DFT results

Formula & Space group & System & Theory & Electronic density of states near the Fermi level (within about 0.2 eV) [states/eV per atom] \\
\hline
TiPbS₃ & Pm3̄m, No. 221 & pressure: 1.5 GPa & r²SCAN+rVV10 & 0.221 \\